{"compound": "MnFePt2", "space_group": "I-4m2", "method": "DFT-PBEsol", "remark": "not the ground state", "theoretical band gap [eV]": 0.00}